Computed values

| compound | space group | theory | CIELAB lightness | a* | color parameter b* | C* (CIELAB color) |
|---|---|---|---|---|---|---|
| Au2AgSb | Pmc21 | r²SCAN | 87 | 0.00 | 5 | 5 |